[DFT-PBEsol] Ba2CdSeO6 (Fm-3m): volume = 13.5 Å3/atom
[rev-vdW-DF2] POI3 (Pmn21), +1.5% uniaxial strain parallel to [001]: volume = 37.0 Å3/atom